Calculated properties

According to r²SCAN, Ca<sub>4</sub>Pt<sub>7</sub>Ge<sub>6</sub> in No. 229 has a CIELAB lightness L* of 81, a redness (a*) of -10, a b* of 8 and a C*<sub>ab</sub> of 13.

According to r2SCAN+SOC, LiMg<sub>3</sub>(PO<sub>4</sub>)(P<sub>2</sub>O<sub>7</sub>) in No. 62 has a valence-band spin splitting of 0.00 meV, a linear spin-splitting coefficient for holes of 0.00 eV Å, a spin-orbit-induced spin splitting in the conduction band of 0.00 meV and a conduction band spin splitting parameter α<sub>c</sub> of 0.00 eV Å.

At the r2SCAN+rVV10 level, Cs2SbBr5 in I4mm shows an electron mass m* in the basal (ab) plane of 1.1 mₑ and a m<sub>e</sub>*[001] of 0.94 mₑ.

According to r2SCAN+rVV10, AgC<sub>6</sub>F<sub>5</sub> in No. 63 has a shear modulus G of 8.3 GPa, a modulus of elasticity of 21.8 GPa, a transverse contraction ratio of 0.32, a volumetric mass density of 3.03 g/cm3, an inverse volume compressibility of 20.2 GPa and a universal elastic anisotropy index of 1.5.

According to r²SCAN, Ca3Cu2Sn4 in C2/m has a minimum copper–tin bond distance d<sub>min</sub> of 2.64 Å, a minimum calcium–copper bond distance d<sub>min</sub> of 3.00 Å and a minimum calcium–tin bond distance d<sub>min</sub> of 3.25 Å.

At the r²SCAN level, Sn<sub>5</sub>As<sub>4</sub>S in No. 139 shows a bulk modulus B<sub>0</sub> of 68 GPa.

According to r²SCAN, SrBi<sub>6</sub>V<sub>4</sub>O<sub>20</sub> in No. 2 has an effective mass of holes in a direction inclined at 2° to [101] of 1.9 mₑ, an effective mass of holes in a direction inclined at 28° to [11−1] of 5.0 mₑ and an effective hole mass at 26 degrees from the direction perpendicular to the a–c plane of 14 mₑ.

At the r²SCAN level, La2ScRh4Sn3 in P-4m2 shows a minimum rhodium–tin bond distance d<sub>min</sub> of 2.62 Å, a minimum scandium–rhodium bond distance d<sub>min</sub> of 2.70 Å and a minimum lanthanum–tin bond distance d<sub>min</sub> of 3.37 Å.